Within r²SCAN+rVV10, a two-dimensional CuInP$_2$S$_6$ monolayer of the CuInP$_2$S$_6$ type (biaxial strain: -2%, relaxed, initial structure: polar, dipole: up) (remark: this method missed its lab check) is found to have a height of the mobile cation above the layer's middle of 1.365 Å.